Computed values

Compound	Symmetry	System	Theory	Remark	Result
InGaZnO4 (R3m) with Nb on 11.1% of the Zn sites (1.4×10²¹ cm⁻³)	-	crystal with Ga and Zn in separate layers, periodic array of neutral dopants, at the undoped r2SCAN lattice, no spin-orbit coupling	LAK on r2SCAN geometries	not checked against measurements	mean energy of the second-lowest majority-spin Nb d level in the conduction band (above the valence band edge) 5.43 eV; bottom of the second-lowest majority-spin Nb d level in the conduction band (above the valence band edge) 5.27 eV; top of the second-lowest majority-spin Nb d level in the conduction band (above the valence band edge) 5.58 eV; filling of the second-lowest majority-spin Nb d level in the conduction band 0.0 %; share on Nb of the second-lowest majority-spin Nb d level in the conduction band 49 %
the reaction N(CH3)2* + H2O* → HN(CH3)2* + OH* on Mo(110)	-	-	optB88-vdW//rev-vdW-DF2	not checked against measurements	ΔE_rxn (species adsorbed separately) -0.74 eV
wurtzite AlN with Zn on 12.5% of the cation sites and Ge on 12.5% of the cation sites	-	stress-free, one quasi-random Al36Zn6Ge6N48 cell, single domain	PBEsol	not checked against measurements	piezoelectric coefficient e33 1.28 C/m2; piezoelectric coefficient e31 -0.57 C/m2; piezoelectric coefficient e15 -0.36 C/m2; thin-film piezoelectric stress constant e31,f (clamped) -0.94 C/m2
amorphous HfO2 film surface with an areal OH density of 6.7/nm²	-	reaction Hf(NMe2)4 → HfC8H24N4(H)* (in which the surface's O-H bond parts, with what it took from the surface in brackets; Hf(NMe2)4 = tetrakis(dimethylamido)hafnium) at a full inhibitor layer of butanethiol (bound by BuSH + OH* → C4H9S* + H2O; 3.3 per nm²), less one molecule per cell,, supercell area 1.19 nm², p_gas = 10 Pa	transition-state theory on r2SCAN+rVV10	not checked against measurements; from a constrained structure, not a true saddle; one patch of a glass that a learned potential made; the product can fall back, so it assumes a further step that takes 1 s; with estimated vibrations	log10 of the net turnover frequency in s⁻¹ at 150 °C, neglecting competing reactions 1.3; log10 of the net turnover frequency in s⁻¹ at 250 °C, neglecting competing reactions -2.9; log10 of the net turnover frequency in s⁻¹ at 350 °C, neglecting competing reactions -5.8
α-cristobalite SiO2(101) with 4.9 single silanols per nm²	-	band of the symmetric C-H stretch of CH2 bonded to C and Si (one mode per cell) at the reacting site after the step O-H* + Si(nPr)(OMe)3 → O-Si(nPr)(OMe)2* + MeOH, 1.6 nm² cell	PBEsol	not checked against measurements; the product may have lower forms	IR intensity per cell from the dynamic dipole normal to the surface 0.3 km/mol
Al3Ta	#139	substitutional Al on the Ta sublattice paired with a single Ta vacancy, tetragonal D0_22-ordered, space group I4/mmm (No. 139)	r2SCAN + transition-state theory with r2SCAN vibrations	this method missed its lab check on diffusion in compounds	log10 D_defect (cm²/s) at 300 °C, in-plane (⊥ c) -42.5
rutile cell of 8 TiO2 formula units with 1 Ti replaced with In and 1 Li inserted interstitially	-	stress-free P1 cell, most stable atomic arrangement found, axes from the ideal rutile unit cell (a ≤ b)	LDA	the same calculation in r2SCAN+rVV10 missed its lab check; functionals disagree on how polar it is; the cell is polar, so this may be a frozen ferroelectric's response; undoped rutile TiO2 comes out much too soft	frequency of the soft mode polarized along a 57 cm^-1; polar soft-mode frequency ωSM along b 47 cm^-1; c-axis soft-mode frequency 47 cm^-1; relative weight of the soft mode in the phonon part of the permittivity (E ∥ a) 0.37; relative weight of the soft mode in the phonon part of the permittivity (E ∥ b) 0.63; c-axis soft-mode contribution normalized to the c-axis ionic dielectric constant 0.22
Si	-	substitutional Cu, charge +1, spin 1, about C3v symmetry, nucleus: Si with 4 Si at 2.35 to 2.36 Å, 5.94 Å from the atom with the most spin, mean of 6 alike	PBEsol on HSE06 geometries	the ground state is unsure	net spin within the atom's Voronoi cell 0.029 electrons